DFT results

compound; symmetry; functional; real dielectric function ε_1(633 nm); imaginary part of the relative permittivity at 633 nm
FeGa₂PdRh₄; No. 123; r²SCAN; 1.0; 28
La3PtAu2; Immm; r²SCAN; -22; 12
Al₂BaCu₂; No. 139; r²SCAN; -6.8; 20
AuCa₆Sr₂; No. 225; r²SCAN; -8.9; 6.3
Al₂Ga₉Sr₃; No. 71; r²SCAN; -3.2; 32
Mo₂W; No. 65; r²SCAN; 3.8; 27
AuCu3-type Pt₃Pu; -; r²SCAN; 29; 26
Zr4IrCu; P4/mmm; r²SCAN; 1.6; 26